Simulation summary

Task: estimate the r2SCAN+rVV10 result for MoCl5 on amorphous SiO2 bearing 4.1 nm⁻² F (coverage 0.69 per nm², intact) (remark: not checked against measurements; one small patch, and a learned potential made the glass; the surface is metastable, as it has a lower form).
Answer: adsorption energy, negative when adsorption is favourable -0.68 eV